First-principles data

With transition-state theory on rev-vdW-DF2//r²SCAN+rVV10, we obtain for (ethylcyclopentadienyl)(pyrrolyl)ruthenium adsorbed on a full inhibitor layer of acetic acid (bound by AcOH → C2H3O2* + ½ H2; 7.6 per nm²) on clean Ru(0001) surface (1.57 nm² cell, gas at 10 Pa) (remark: not checked against measurements; with estimated vibrations) a log10 of the equilibrium fractional coverage by the intact molecule, ignoring reactions (250 °C) of -10.5.
With transition-state theory on ωB97M-V//r²SCAN+rVV10, we obtain for methylsilane adsorbed on methylated amorphous SiO2 (a model of SiOCH), with 2.8 Si-CH3 and 1.4 OH per nm² (1.45 nm² cell, gas at 10 Pa) (remark: not checked against measurements; one patch of a glass that a learned potential made; the slab may have a lower form) a log10 of the equilibrium fractional coverage by the intact molecule, ignoring reactions (250 °C) of -7.3.
Calculations on benzoic acid adsorbed on OH-terminated amorphous Al2O3 (7.2 OH nm⁻²) (1.11 nm² cell, gas at 10 Pa) with transition-state theory on rev-vdW-DF2//r²SCAN+rVV10 (remark: not checked against measurements; includes a surface proton's move; one patch of a glass that a learned potential made; the slab has a lower form) yield a log10 of the equilibrium fractional coverage by the intact molecule, ignoring reactions (250 °C) of -1.0.
Calculations on triethylaluminium adsorbed on clean W(110) surface (1.13 nm² cell, gas at 10 Pa) with transition-state theory on r²SCAN+rVV10 (remark: a lower, reacted state exists) yield a log10 of the equilibrium fractional coverage by the intact molecule, ignoring reactions (250 °C) of 0.0.
With transition-state theory on ωB97M-V//r²SCAN+rVV10, we obtain for tricarbonyl(trimethylenemethane)ruthenium adsorbed on β-Si3N4(0001) with 6.0 OH/nm² and 6.0 NH/nm² (1.50 nm² cell, gas at 10 Pa) (remark: not checked against measurements; the slab has a lower form) a log10 of the equilibrium fractional coverage by the intact molecule, ignoring reactions (250 °C) of -7.4.
With transition-state theory on optB88-vdW//r²SCAN+rVV10, we obtain for (2,4-dimethylpentadienyl)(ethylcyclopentadienyl)ruthenium adsorbed on a full inhibitor layer of acetic acid (bound by AcOH → C2H3O2* + ½ H2; 5.6 per nm²) on clean TiN(100) (1.78 nm² cell, gas at 10 Pa) (remark: not checked against measurements; its electronic state is in doubt; with estimated vibrations) a log10 of the equilibrium fractional coverage by the intact molecule, ignoring reactions (250 °C) of -8.6.
Calculations on tetrakis(dimethylamido)hafnium adsorbed on a full inhibitor layer of 1,3-dimethylimidazol-2-ylidene (bound by IMe + H* → C5H9N2*; 0.8 per nm²) on OH-terminated amorphous HfO2 (6.7 OH nm⁻²) (1.19 nm² cell, gas at 10 Pa) with transition-state theory on HSE06-D3(BJ)//r²SCAN+rVV10 (remark: not checked against measurements; crowded by its periodic images; one patch of a glass that a learned potential made; with estimated vibrations) yield a log10 of the equilibrium fractional coverage by the intact molecule, ignoring reactions (250 °C) of -2.0.